First-principles data

Calculations on AlCl3 [R-3] (at 6 GPa) with HSE06+D3 yield a lowest optical phonon at the zone centre (negative if imaginary) of 136.3 cm⁻¹.

Calculations on YZrIr2Al [I-4m2, No. 119] (under uniaxial strain of -2.4% in the [001] direction) with GGA-PBEsol yield a lowest optical phonon at the zone centre (negative if imaginary) of 86.56 cm⁻¹.

With PET-OMAD-S+D3(BJ) (machine-learned potential), we obtain for NaAgSe [F-43m, No. 216] a lowest optical phonon at the zone centre (negative if imaginary) of 102.9 cm⁻¹.

Calculations on MgNi2Al [P4/mmm, No. 123] (under uniaxial strain of +2.25% in the [110] direction) with GGA-PBEsol yield a lowest optical phonon at the zone centre (negative if imaginary) of 165.7 cm⁻¹.